Compound & Space group & Case & Method & Remark & Result \\
\hline
Zr2InC MAX phase & P63/mmc & r2SCAN structure & GGA-PBEsol & - & a-axis ρ₀λ figure of merit in the constant-mean-free-path approximation 16.2 ×10⁻¹⁶ Ω m²; (ρ₀λ)_c, constant mean free path 72.6 ×10⁻¹⁶ Ω m²; resistivity times electron mean free path (same λ for all states, from the directional mean of the conductivity) 21.8 ×10⁻¹⁶ Ω m² \\
rock-salt LuBi & Fm-3m & r2SCAN structure & LAK & without dispersion, so weakly bound layers or chains may lie too far apart & ρ₀ × λ, isotropic constant electron mean free path 63.5 ×10⁻¹⁶ Ω m² \\
KHg & No. 2 & r2SCAN-optimized geometry with lattice parameters a < b < c & GGA-PBEsol & - & resistivity times electron mean free path (same λ for all states, from the directional mean of the conductivity) 40.0 ×10⁻¹⁶ Ω m² \\
BaAu$_2$Sn$_2$ & No. 129 & structure optimized with r2SCAN & r²SCAN & - & a-axis ρ₀λ figure of merit in the constant-mean-free-path approximation 12.8 ×10⁻¹⁶ Ω m²; (ρ₀λ)_c, constant mean free path 31.9 ×10⁻¹⁶ Ω m²; resistivity times electron mean free path (same λ for all states, from the directional mean of the conductivity) 16.0 ×10⁻¹⁶ Ω m² \\